{"formula": "AgSn2", "sg": "P6/mmm", "xc": "PBEsol", "theoretical bandgap energy [eV]": 0.00}
{"formula": "AuCu2Sn3", "sg": "Cm", "case": "+1.5% biaxial strain in the (001) plane, other dimensions held", "xc": "r2SCAN+D3(BJ)", "theoretical bandgap energy [eV]": 0.00}
{"formula": "MoReS4", "case": "2D sheet, in-plane ε_xx = ε_yy = +1.5%", "xc": "r2SCAN", "theoretical bandgap energy [eV]": 0.00}
{"formula": "NbPtS4", "sg": "P2/m", "case": "at the lattice parameters of VPtS4", "xc": "LDA", "theoretical bandgap energy [eV]": 0.00}